First-principles data

reaction Ru(CH3)(Cp)* → Ru(CH3)* + (Cp)* on Ru(0001) / harmonic transition-state theory on rev-vdW-DF2 (remark: this method missed its lab check on barriers; DFT didn't follow the whole path) / log10 k_fwd (s⁻¹) at 200 °C: 8.1 / log10 k_fwd (s⁻¹) at 300 °C: 9.0 / log10 k_fwd (s⁻¹) at 400 °C: 9.7 / log10 of the reverse rate constant in s⁻¹ at 300 °C, per site at unit coverages: 4.6
MoOBr(a) → MoBr(a) + O(a) on the Mo(110) facet / harmonic transition-state theory on r2SCAN+rVV10//rev-vdW-DF2 (remark: the same calculation in rev-vdW-DF2 missed its lab check on barriers; further bonds break past the saddle) / log10 k_fwd (s⁻¹) at 200 °C: 9.1 / log10 k_fwd (s⁻¹) at 300 °C: 9.7 / log10 k_fwd (s⁻¹) at 400 °C: 10.1 / log10 of the reverse rate constant in s⁻¹ at 300 °C, per site at unit coverages: 9.1